Simulation summary

subsurface interstitial H under the stepped Ru(10-15) surface, 1.0 H atoms/nm², most stable site 2.15 to 4.3 Å deep by rev-vdW-DF2 => ΔE_abs for ½ H2(g) → H(abs) (exothermic negative) 0.36 eV
subsurface interstitial C under the Ni-terminated δ-Ni2Si(100) surface, axes b < a < c, 1.9 C atoms/nm², most stable site 2.15 to 4.3 Å deep by r²SCAN+rVV10 on rescaled rev-vdW-DF2 geometries (remark: the same calculation in rev-vdW-DF2 missed its lab check on pure metals; the clean slab may be magnetic) => C absorption energy relative to CH4(g) − 2 H2(g) (negative if exothermic) 4.08 eV
subsurface interstitial F under the Si/Ti-terminated Ti5Si3(0001) surface, 2.1 F atoms/nm², most stable site 2.15 to 4.3 Å deep by RPBE on rescaled rev-vdW-DF2 geometries (remark: the same calculation in rev-vdW-DF2 missed its lab check on pure metals) => absorption energy of fluorine with respect to gaseous HF minus half a molecule of H2 (negative values are exothermic) -0.79 eV
subsurface interstitial H under the stepped Ir(211) surface, 1.4 H atoms/nm², most stable site 2.15 to 4.3 Å deep by BEEF-vdW on rescaled rev-vdW-DF2 geometries => ΔE_abs for ½ H2(g) → H(abs) (exothermic negative) 1.17 eV
subsurface interstitial N under the Si-terminated C49-TiSi2(021) surface, axes a < c < b, 1.2 N atoms/nm², most stable site 2.37 to 4.73 Å deep by rev-vdW-DF2 (remark: this method missed its lab check on pure metals; the real surface would probably be partly covered by its own adatoms) => formation energy of absorbed N from gas-phase NH3 with 3/2 H2(g) as by-product (negative means exothermic) 1.58 eV, energy relative to the adsorbed state N* 2.05 eV
atomic fluorine incorporated interstitially just below the (0001)-oriented Ti surface, 1.9 F atoms/nm², most stable site up to 2.15 Å deep by BEEF-vdW on rescaled rev-vdW-DF2 geometries (remark: the same calculation in rev-vdW-DF2 missed its lab check on pure metals; magnetic, but relaxed without spin) => absorption energy of fluorine with respect to gaseous HF minus half a molecule of H2 (negative values are exothermic) -0.19 eV, energy relative to the adsorbed state F* 2.68 eV
Si-terminated ZrSi2(021) with subsurface interstitial B, axes c < a < b, 1.6 B atoms/nm², most stable site 2.58 to 5.16 Å deep by RPBE on rescaled rev-vdW-DF2 geometries (remark: the same calculation in rev-vdW-DF2 missed its lab check on pure metals; metastable, as a structure with a displaced host atom lies lower) => formation energy of absorbed B from gas-phase BH3 with 3/2 H2(g) as by-product (negative means exothermic) 1.00 eV, energy relative to the adsorbed state B* 1.52 eV
subsurface interstitial B under the Mo/Si-terminated tetragonal MoSi2(110) surface, 1.9 B atoms/nm², most stable site up to 2.15 Å deep by r²SCAN+rVV10 on rescaled rev-vdW-DF2 geometries (remark: the same calculation in rev-vdW-DF2 missed its lab check on pure metals; metastable, as a structure with a displaced host atom lies lower) => formation energy of absorbed B from gas-phase BH3 with 3/2 H2(g) as by-product (negative means exothermic) -0.21 eV, energy relative to the adsorbed state B* 0.07 eV
atomic fluorine incorporated interstitially just below the (111)-oriented Pd surface, 1.7 F atoms/nm², most stable site 2.15 to 4.3 Å deep by r²SCAN+rVV10 on rescaled rev-vdW-DF2 geometries (remark: the same calculation in rev-vdW-DF2 missed its lab check on pure metals; a host atom moved far off its site) => absorption energy of fluorine with respect to gaseous HF minus half a molecule of H2 (negative values are exothermic) 3.21 eV, energy relative to the adsorbed state F* 2.95 eV
subsurface interstitial S under the Si-terminated TaSi2(10-12) surface, 1.0 S atoms/nm², most stable site 2.15 to 4.3 Å deep by BEEF-vdW on rescaled rev-vdW-DF2 geometries (remark: the same calculation in rev-vdW-DF2 missed its lab check on pure metals; a host atom moved far off its site; metastable, as a structure with a displaced host atom lies over 1 eV lower) => energy change on absorbing S from H2S(g) and releasing H2(g) (negative if energetically favourable) 4.58 eV, energy relative to the adsorbed state S* 6.64 eV
interstitial B atom just below the stepped (211) surface of rhodium, 1.4 B atoms/nm², most stable site up to 2.15 Å deep by BEEF-vdW on rescaled rev-vdW-DF2 geometries (remark: the same calculation in rev-vdW-DF2 missed its lab check on pure metals) => formation energy of absorbed B from gas-phase BH3 with 3/2 H2(g) as by-product (negative means exothermic) -1.47 eV, energy relative to the adsorbed state B* 0.38 eV
atomic hydrogen incorporated interstitially just below the (110)-oriented Mo surface, 1.8 H atoms/nm², most stable site 2.15 to 4.3 Å deep by r²SCAN+rVV10 on rescaled rev-vdW-DF2 geometries => ΔE_abs for ½ H2(g) → H(abs) (exothermic negative) 0.58 eV
γ-TiAl(110), Al termination, with B in a subsurface interstitial site, indices of the four-atom cell, 1.5 B atoms/nm², most stable site up to 2.15 Å deep by r²SCAN+rVV10 on rescaled rev-vdW-DF2 geometries (remark: the same calculation in rev-vdW-DF2 missed its lab check on pure metals; the slab may have a lower magnetic state) => formation energy of absorbed B from gas-phase BH3 with 3/2 H2(g) as by-product (negative means exothermic) -1.00 eV, energy relative to the adsorbed state B* -0.67 eV
Si-terminated NbSi2(10-12) with subsurface interstitial B, 1.0 B atoms/nm², most stable site 2.15 to 4.3 Å deep by RPBE on rescaled rev-vdW-DF2 geometries (remark: the same calculation in rev-vdW-DF2 missed its lab check on pure metals) => formation energy of absorbed B from gas-phase BH3 with 3/2 H2(g) as by-product (negative means exothermic) -0.46 eV, energy relative to the adsorbed state B* 0.46 eV